{"compound": "CaCuB", "space_group": "P-6m2", "method": "LDA", "volume [Å³/atom]": 15}
{"compound": "Mo2SSe2Te", "space_group": "Pm", "system": "-1% biaxial strain in the (001) plane", "method": "SevenNet-l3i5+D3(BJ) (machine-learned potential)", "volume [Å³/atom]": 20}
{"compound": "CuMnAs", "space_group": "P4/nmm", "system": "-1% biaxial strain parallel to (001)", "method": "r²SCAN", "remark": "not the ground state; doubtful: it relaxed to a cell whose proportions differ from the given one's by over 8%", "volume [Å³/atom]": 15}
{"compound": "RhAg", "space_group": "P-3m1", "method": "LDA", "volume [Å³/atom]": 15}